Q: What does r²SCAN+rVV10 give for FeGa3O6 (space group R3m, No. 160)?
A: The elastic shear modulus is 41 GPa and the modulus of elasticity is 111 GPa.

Task: estimate the r²SCAN result for V5NiIn2 (space group I4/mcm, No. 140).
Answer: elastic shear modulus 65 GPa and modulus of elasticity 160 GPa

Task: estimate the r²SCAN result for La4RuPt3 (space group Pmm2, No. 25).
Answer: elastic shear modulus 22 GPa and modulus of elasticity 61 GPa

Q: What does r²SCAN give for Ag3ZnFe3F14 (space group R-3m)?
A: The elastic shear modulus is 33 GPa and the modulus of elasticity is 85 GPa.